{"formula": "hexagonal SiO₂", "sg": "P6₂22, no. 180", "xc": "PBEsol", "energy difference ΔE with respect to the C2/c phase [meV per atom]": 8.80}